Simulation summary

Q: What does r2SCAN give for Y2Sc3Pt2 (space group C2/m)?
A: The V_zz at the Pt nucleus is -26.0 ×10²¹ V/m² and the EFG asymmetry parameter η at the Pt site is 0.75.

Task: estimate the r²SCAN+rVV10 result for AuCeBaSe2S (space group Cmcm).
Answer: V_zz at the Au nucleus -7.27 ×10²¹ V/m² and EFG asymmetry parameter η at the Au site 0.48